Simulation summary

r2SCAN with HSE06 band edges predicts that Pb3Ca on amorphous HfSiO4 (remark: a learned potential made the glass; doubtful) has a p-type barrier height of 5.204 eV.
r2SCAN with HSE06 band edges predicts that the crystalline Ti3Al/a-ZrO2 interface, with 2 O/nm² at the interface (remark: a learned potential made the glass; doubtful) has a p-type barrier height of 4.162 eV.
r2SCAN+rVV10 predicts that F-43m SiC(110) on Fm-3m BaS(100) has an interface separation energy of 1.30 J/m², a shortest film–substrate distance of 2.43 angstrom and an interfacial dipole shift of 2.79 eV.
r2SCAN+rVV10 predicts that PrMg2 (110) [Fd-3m] on a La2Zr2O7 (110) [Fd-3m] substrate has a shortest film–substrate distance of 1.98 angstrom and an interfacial dipole shift of 1.35 eV.
r2SCAN+rVV10 predicts that LiPb (11-20) [R-3m] on a Zr3O (10-11) [R-3c] substrate has an interface separation energy of 1.98 J/m², a shortest film–substrate distance of 1.99 angstrom and a contact potential difference (CPD) of 0.60 eV.
r2SCAN+rVV10 gives Nb5Si3 (100) [I4/mcm] on a Fe2B (001) [I4/mcm] substrate an interface separation energy of 4.41 J/m², a shortest film–substrate distance of 2.09 angstrom and a contact potential difference (CPD) of -0.88 eV.
DFT (r2SCAN) gives the a-Si0.8In0.2O1.9–In2AsP interface (remark: a learned potential made the glass; this method failed its lab check) a gate dielectric density of 2.867 g/cc and an optical permittivity of the dielectric of 2.352.
r2SCAN with HSE06 band edges predicts that WNi4/N-terminated diamond (001) (remark: this method failed its lab check) has an n-type barrier height of 2.51 eV and a p-type barrier height of 2.79 eV.